r²SCAN predicts that Cu$_6$Zn$_8$Ga (R$\bar{3}$) has a quadrupole coupling size (Ga) of 52.9 MHz and a highest NQR line (Ga) of 26.4 MHz.